DFT results

* hexagonal La₂O₃ (space group P3̄m1), F substitutional on O (F(O)), on the O site with 6 La neighbours at a mean 2.73 Å, net spin 1 μB at charge 0 and 0 μB at charge -1, in a metastable form at charge -1: HISS (remark: such values missed their lab check) lattice relaxation energy in charge state 0, starting from the relaxed structure of charge state -1 0.76 eV, S_HR in charge state 0, from the geometry of charge state -1 23, effective vibrational quantum ħΩ at charge 0 along the generalized coordinate Q between charge states 0 and -1 25 meV, effective vibrational quantum ħΩ at charge -1 along the generalized coordinate Q between charge states 0 and -1 24 meV
* cubic Y₂O₃, Bi substitutional on Y (Bi(Y)), on the Y site with 6 O neighbours at a mean 2.28 Å, net spin 0 μB at charge -2 and 1 μB at charge -3, in a metastable form at charge -3: DD-r2SCAN (remark: one charge is never the lowest (negative U); from an extrapolated curve; such values missed their lab check) lattice relaxation energy in charge state -3, starting from the relaxed structure of charge state -2 1.40 eV, S_HR in charge state -3, from the geometry of charge state -2 61
* MgO (space group Fm-3m), vacancy of Mg, net spin 2 μB at charge 0 and 1 μB at charge -1: DD-r2SCAN (remark: such values missed their lab check) lattice relaxation energy in charge state 0, starting from the relaxed structure of charge state -1 1.46 eV, S_HR in charge state 0, from the geometry of charge state -1 23, effective vibrational quantum ħΩ at charge 0 along the generalized coordinate Q between charge states 0 and -1 56 meV, lattice relaxation energy in charge state -1, starting from the relaxed structure of charge state 0 1.66 eV, S_HR in charge state -1, from the geometry of charge state 0 24, effective vibrational quantum ħΩ at charge -1 along the generalized coordinate Q between charge states 0 and -1 63 meV
* rutile SnO₂, P substitutional on O (P(O)), net spin 1 μB at charge +4 and 0 μB at charge +3: HISS (remark: it has rearranged away from the named sites; one charge is never the lowest (negative U); the same atoms are lower as another defect; an unsure charge correction; such values missed their lab check) lattice relaxation energy in charge state +4, starting from the relaxed structure of charge state +3 0.82 eV, S_HR in charge state +4, from the geometry of charge state +3 20, effective vibrational quantum ħΩ at charge +4 along the generalized coordinate Q between charge states +4 and +3 33 meV, effective vibrational quantum ħΩ at charge +3 along the generalized coordinate Q between charge states +4 and +3 32 meV, luminescence band width at 0 K for capture of a hole by the defect with charge +3 0.48 eV
* wurtzite AlN, B–H defect pair (B(Al)–Hᵢ), net spin 0 μB at charge +1 and 1 μB at charge 0: HISS (remark: one charge is never the lowest (negative U); such values missed their lab check) lattice relaxation energy in charge state +1, starting from the relaxed structure of charge state 0 1.40 eV, S_HR in charge state +1, from the geometry of charge state 0 16, effective vibrational quantum ħΩ at charge +1 along the generalized coordinate Q between charge states +1 and 0 84 meV, lattice relaxation energy in charge state 0, starting from the relaxed structure of charge state +1 0.93 eV, S_HR in charge state 0, from the geometry of charge state +1 12, effective vibrational quantum ħΩ at charge 0 along the generalized coordinate Q between charge states +1 and 0 75 meV
* β-Si3N4 (space group P63/m), Hf on Si's site next to a vacancy of N, on the N site with 3 Si neighbours at a mean 1.73 Å, net spin 1 μB at charge +2 and 0 μB at charge +1: DFT-r2SCAN (remark: one charge is never the lowest (negative U); one charge would lose its carrier to a band; such values missed their lab check) lattice relaxation energy in charge state +1, starting from the relaxed structure of charge state +2 1.69 eV
* 4H-SiC (space group P6₃mc), F–vacancy defect pair (F(C)–V(C)), on the quasi-cubic site of C and the quasi-cubic site of C, net spin 0 μB at charge +3 and 1 μB at charge +2, in a metastable form at charge +3: HISS (remark: such values missed their lab check) lattice relaxation energy in charge state +3, starting from the relaxed structure of charge state +2 0.62 eV, S_HR in charge state +3, from the geometry of charge state +2 13, effective vibrational quantum ħΩ at charge +3 along the generalized coordinate Q between charge states +3 and +2 42 meV, lattice relaxation energy in charge state +2, starting from the relaxed structure of charge state +3 0.64 eV, S_HR in charge state +2, from the geometry of charge state +3 13, effective vibrational quantum ħΩ at charge +2 along the generalized coordinate Q between charge states +3 and +2 45 meV
* monoclinic HfO₂ (space group P2₁/c), Ni interstitial defect (Niᵢ), net spin 0 μB at charge 0 and 1 μB at charge -1: DD-r2SCAN (remark: a lower electronic state was found; one charge is never the lowest (negative U); from an extrapolated curve; such values missed their lab check) lattice relaxation energy in charge state -1, starting from the relaxed structure of charge state 0 0.98 eV, S_HR in charge state -1, from the geometry of charge state 0 25
* bixbyite In₂O₃, Zn substitutional on In (Zn(In)), on the In site with 6 O neighbours at a mean 2.19 Å, net spin 1 μB at charge 0 and 0 μB at charge -1, in a metastable form at charge 0: DD-r2SCAN (remark: the same atoms are lower as another defect; such values missed their lab check) lattice relaxation energy in charge state 0, starting from the relaxed structure of charge state -1 0.73 eV, S_HR in charge state 0, from the geometry of charge state -1 22, effective vibrational quantum ħΩ at charge 0 along the generalized coordinate Q between charge states 0 and -1 26 meV, lattice relaxation energy in charge state -1, starting from the relaxed structure of charge state 0 1.37 eV, S_HR in charge state -1, from the geometry of charge state 0 36, effective vibrational quantum ħΩ at charge -1 along the generalized coordinate Q between charge states 0 and -1 35 meV
* HfZrO₄ (space group Pc), S substitutional on O (S(O)), on the O site with 1 Hf + 2 Zr neighbours at a mean 2.11 Å, net spin 0 μB at charge 0 and 1 μB at charge -1, in a metastable form at charge 0: DD-r2SCAN (remark: from an extrapolated curve; such values missed their lab check) lattice relaxation energy in charge state -1, starting from the relaxed structure of charge state 0 0.64 eV, S_HR in charge state -1, from the geometry of charge state 0 15
* cubic diamond (C), substitutional W atom (W(C)), net spin 0 μB at charge +2 and 1 μB at charge +1: HISS (remark: such values missed their lab check) lattice relaxation energy in charge state +2, starting from the relaxed structure of charge state +1 0.89 eV, S_HR in charge state +2, from the geometry of charge state +1 29, effective vibrational quantum ħΩ at charge +2 along the generalized coordinate Q between charge states +2 and +1 31 meV, lattice relaxation energy in charge state +1, starting from the relaxed structure of charge state +2 0.94 eV, S_HR in charge state +1, from the geometry of charge state +2 42, effective vibrational quantum ħΩ at charge +1 along the generalized coordinate Q between charge states +2 and +1 23 meV
* zinc-blende GaAs (space group F4̄3m), O–H defect pair (O(As)–Hᵢ), net spin 1 μB at charge +1 and 0 μB at charge 0, in a metastable form at charge 0: DFT-HSE06 (remark: one charge is never the lowest (negative U); it has rearranged away from the named sites; from an extrapolated curve; such values missed their lab check) lattice relaxation energy in charge state +1, starting from the relaxed structure of charge state 0 0.89 eV
* hexagonal GaN, F–Sc defect pair (F(N)–Sc(Ga)), net spin 1 μB at charge +1 and 0 μB at charge 0: HISS (remark: one charge is never the lowest (negative U); it has rearranged away from the named sites; such values missed their lab check) lattice relaxation energy in charge state +1, starting from the relaxed structure of charge state 0 1.15 eV, S_HR in charge state +1, from the geometry of charge state 0 38, effective vibrational quantum ħΩ at charge +1 along the generalized coordinate Q between charge states +1 and 0 28 meV, lattice relaxation energy in charge state 0, starting from the relaxed structure of charge state +1 1.06 eV, S_HR in charge state 0, from the geometry of charge state +1 33, effective vibrational quantum ħΩ at charge 0 along the generalized coordinate Q between charge states +1 and 0 29 meV
* diamond cubic Si (space group Fd3̄m), Al–O defect pair (Al(Si)–Oᵢ), net spin 0 μB at charge +1 and 1 μB at charge 0: DFT-HSE06 (remark: one charge is never the lowest (negative U); from an extrapolated curve; such values missed their lab check) lattice relaxation energy in charge state +1, starting from the relaxed structure of charge state 0 0.62 eV, lattice relaxation energy in charge state 0, starting from the relaxed structure of charge state +1 0.92 eV
* monoclinic InGaZnO₄ (space group P2/m), Sn–F defect pair (Sn(Ga)–Fᵢ), with its cations ordered, net spin 1 μB at charge +1 and 0 μB at charge 0: HISS (remark: such values missed their lab check) lattice relaxation energy in charge state 0, starting from the relaxed structure of charge state +1 2.06 eV
* ZrSiO4 (space group I41/amd), vacancy of Si, net spin 0 μB at charge -2 and 1 μB at charge -3, in a metastable form at charge -3: HISS (remark: one charge is never the lowest (negative U); such values missed their lab check) lattice relaxation energy in charge state -2, starting from the relaxed structure of charge state -3 1.05 eV, S_HR in charge state -2, from the geometry of charge state -3 24, effective vibrational quantum ħΩ at charge -2 along the generalized coordinate Q between charge states -2 and -3 35 meV, lattice relaxation energy in charge state -3, starting from the relaxed structure of charge state -2 0.97 eV, S_HR in charge state -3, from the geometry of charge state -2 24, effective vibrational quantum ħΩ at charge -3 along the generalized coordinate Q between charge states -2 and -3 32 meV
* β-Ga₂O₃ (space group C2/m), S substitutional on O (S(O)), on the O site with 3 Ga neighbours at a mean 1.91 Å, net spin 1 μB at charge +1 and 0 μB at charge 0: DFT-HSE06 (remark: one charge is never the lowest (negative U); such values missed their lab check) lattice relaxation energy in charge state +1, starting from the relaxed structure of charge state 0 0.89 eV, S_HR in charge state +1, from the geometry of charge state 0 24, effective vibrational quantum ħΩ at charge +1 along the generalized coordinate Q between charge states +1 and 0 29 meV, lattice relaxation energy in charge state 0, starting from the relaxed structure of charge state +1 1.18 eV, S_HR in charge state 0, from the geometry of charge state +1 29, effective vibrational quantum ħΩ at charge 0 along the generalized coordinate Q between charge states +1 and 0 35 meV
* alpha-quartz SiO2 (space group P3221), Mg on Si's site next to a vacancy of O, net spin 1 μB at charge +1 and 0 μB at charge 0: DD-r2SCAN (remark: such values missed their lab check) lattice relaxation energy in charge state +1, starting from the relaxed structure of charge state 0 1.53 eV, S_HR in charge state +1, from the geometry of charge state 0 35, effective vibrational quantum ħΩ at charge +1 along the generalized coordinate Q between charge states +1 and 0 37 meV, lattice relaxation energy in charge state 0, starting from the relaxed structure of charge state +1 1.70 eV, S_HR in charge state 0, from the geometry of charge state +1 33, effective vibrational quantum ħΩ at charge 0 along the generalized coordinate Q between charge states +1 and 0 45 meV
* α-Al₂O₃, Fe interstitial defect (Feᵢ), net spin 2 μB at charge +2 and 3 μB at charge +1, in a metastable form at charge +2: DFT-HSE06 (remark: a lower electronic state was found; such values missed their lab check) lattice relaxation energy in charge state +2, starting from the relaxed structure of charge state +1 1.48 eV, S_HR in charge state +2, from the geometry of charge state +1 18, effective vibrational quantum ħΩ at charge +2 along the generalized coordinate Q between charge states +2 and +1 75 meV, lattice relaxation energy in charge state +1, starting from the relaxed structure of charge state +2 1.54 eV, S_HR in charge state +1, from the geometry of charge state +2 19, effective vibrational quantum ħΩ at charge +1 along the generalized coordinate Q between charge states +2 and +1 75 meV
* rutile GeO2 (space group P42/mnm), vacancy of O, net spin 0 μB at charge +2 and 1 μB at charge +1: DD-r2SCAN (remark: one charge is never the lowest (negative U); from an extrapolated curve; such values missed their lab check) lattice relaxation energy in charge state +1, starting from the relaxed structure of charge state +2 1.31 eV, S_HR in charge state +1, from the geometry of charge state +2 26
* zinc-blende AlAs (space group F-43m), Al on As's site, net spin 0 μB at charge +4 and 1 μB at charge +3: HISS (remark: one charge is never the lowest (negative U); such values missed their lab check) lattice relaxation energy in charge state +4, starting from the relaxed structure of charge state +3 0.60 eV, S_HR in charge state +4, from the geometry of charge state +3 30, effective vibrational quantum ħΩ at charge +4 along the generalized coordinate Q between charge states +4 and +3 19 meV, lattice relaxation energy in charge state +3, starting from the relaxed structure of charge state +4 0.56 eV, S_HR in charge state +3, from the geometry of charge state +4 29, effective vibrational quantum ħΩ at charge +3 along the generalized coordinate Q between charge states +4 and +3 18 meV
* triclinic Ge₄Se₃S (space group P1̄), Mo interstitial defect (Moᵢ), an ordered alloy: r2SCAN+rVV10 with HSE06 band edges (remark: a lower state may be missing; unreliable, as a larger cell changes the relaxation energy greatly) relaxation energy for electron capture in charge state +2 0.37 eV
* zinc-blende GaP, Li substitutional on Ga (Li(Ga)), net spin 1 μB at charge -1 and 0 μB at charge -2: DFT-HSE06 (remark: from an extrapolated curve; such values missed their lab check) lattice relaxation energy in charge state -1, starting from the relaxed structure of charge state -2 0.14 eV, S_HR in charge state -1, from the geometry of charge state -2 7.8